DFT results

Compound & Space group & Case & Functional & (0/-) thermodynamic transition level above the valence band edge [eV] & (0/-) thermodynamic transition level below the conduction band edge [eV] \\
\hline
monoclinic LaAg$_{3}$P$_{2}$S$_{8}$ & C2/c, #15 & $\mathrm{Mg_{La}}$ & r²SCAN with HSE06 band edges & 0.74 & 2.30 \\